Calculated properties

crystal; case; functional; remark; net Ir growth per cycle (100 °C) [atoms/nm²]
thermally driven Ir ALD on the (111) face of iridium with Ir[MeC(NMe)2](CO)2, CH3CH2I and H2 dosed in that order; doses: 10 Pa for 2 s then 100 Pa for 10 s then 100 Pa for 10 s, with 5 s purges, Me-amd: N,N'-dimethylacetamidinate; a mean-field microkinetic model on r²SCAN+rVV10//rev-vdW-DF2 (worse than guessing on published processes); "this model missed its lab check; the model has no sink for the precursor's carbon, so any that stays limits growth; no growth of Ir; that may be false, as this functional puts deposition too far uphill; not yet steady"; 0.050